Calculated properties

formula	system	method	remark	(+4/+3) charge transition level above the VBM of amorphous La2O3 [eV]
O-deficient site (V_O) with added N close to the a-La2O3/a-SiO2 interface	in the amorphous La2O3, 1.8 Å away from interface 1	HISS	one site in one model; a metastable level in HSE06; the passivant doesn't stay bonded at the defect; includes a wider rearrangement of the stack; an unsure charge correction; its depth differs with its charge; the same calculation in HSE06 missed its lab check	2.94